Calculated properties

[DFT (LDA)] CuAuIn2Te4 [I-4]: highest phonon frequency at q = 0 for the cell used in the calculation = 188.2 cm-1, excess enthalpy over a mechanical mixture of I-42d AuInTe2 and I-42d CuInTe2 = 0.890 meV per atom